Calculated properties

| formula | space group | system | theory | remark | result |
|---|---|---|---|---|---|
| Be2CdZn3Se6 | P3m1 | - | r2SCAN meta-GGA | without LO-TO splitting | top zone-centre optical mode 538 cm-1 |
| SiCl3 | R-3 | at 6 GPa | RS-DDH | - | calculated band gap Eg 7.10 eV |
| RbNa2BiBr6 | R3 | - | PET-MAD-S 1.6 (machine-learned potential) | without LO-TO splitting | top zone-centre optical mode 169 cm-1 |
| MgZnCd2S3Se | Cm | - | PET-OMAD-S (machine-learned potential) | - | bulk modulus K 59 GPa |
| Y2SiC2N6 | C2/m | - | DFT (PBEsol) | - | harmonic average of the effective mass of holes over crystal directions 1.276 m_0; highest phonon frequency at q = 0 for the cell used in the calculation 2018 cm-1 |
| TeS2 | C2 | +1.2% biaxial strain in the (100) plane | GW (G0W0@r2SCAN) | - | calculated band gap Eg 1.83 eV |
| V2Mn3 | I4/mmm | - | PBEsol+SOC | - | density of states N(E) averaged over approximately EF ± 0.2 eV 1.118 states/eV per atom |
| MoCu2 | I4/mmm | - | SevenNet-0 (machine-learned potential) | - | formation energy 0.20 eV per atom |
| HgCdSSe | Pmm2 | - | DFT (PBEsol) | - | calculated band gap Eg 0.00 eV |
| Pt5Au4 | I4/mmm | - | PET-OMat-S (machine-learned potential) | - | formation energy 0.04 eV per atom |
| Cd3ZnSe2Te2 | Amm2 | - | DFT-LDA | - | min. optical phonon freq. at Γ (imag. as negative) 29.41 cm-1 |
| ordered Ta0.6Nb0.4 | R-3m | - | DFT-LDA | - | volume 17.2 A^3/atom |